Task: estimate the PET-OMat-S (machine-learned potential) result for Pt3 Ru2 (space group R-3m) (+2.4% isotropic strain within the (0001) plane).
Answer: volume per atom 15 Å³/atom

Q: What does DFT-LDA give for Al1 In1 Pd2 (space group P4/mmm)?
A: The volume per atom is 15 Å³/atom.

Task: estimate the rev-vdW-DF2 result for Ni1 Ti3 (space group P4/mmm).
Answer: volume per atom 15 Å³/atom

Task: estimate the AM05 result for Ba1 Ge2 Sr1 Zn2 (space group P-3m1).
Answer: volume per atom 25 Å³/atom

Task: estimate the GGA-PBEsol result for Ge2 Pd1 Y1 (space group R-3m).
Answer: volume per atom 19 Å³/atom

Task: estimate the GGA-PBEsol result for Mg1 O2 Zn1 (space group P-6m2) (+2.4% strain applied along the [1-100] axis).
Answer: volume per atom 11 Å³/atom

Task: estimate the LAK result for Al1 N3 Sc1 Y1 (space group P3m1) (+1.6% strain applied along the [1-100] axis).
Answer: volume per atom 12 Å³/atom

Q: What does MACE-MPA-0 (machine-learned potential) give for Nb2 Sn1 Ti1 (space group P42/mmc)?
A: The volume per atom is 19 Å³/atom.

Q: What does rev-vdW-DF2 give for Pb1 Si1 Sn2 (space group C2)?
A: The volume per atom is 33 Å³/atom.

Task: estimate the PET-OMAD-S (machine-learned potential) result for Ge3 Pb1 Si2 (space group Imm2).
Answer: volume per atom 24 Å³/atom

Q: What does DFT-LDA give for Pb3SeTe2 (space group P-3m1)?
A: The volume per atom is 31 Å³/atom.

Q: What does BEEF-vdW give for Ag2 Ge1 Te4 Zn1 (space group I-4)?
A: The volume per atom is 32 Å³/atom.